1. Nb-W compound NbW₃ in Pm-3n: hybrid DFT (HSE06) calculated band-gap energy 0.00 eV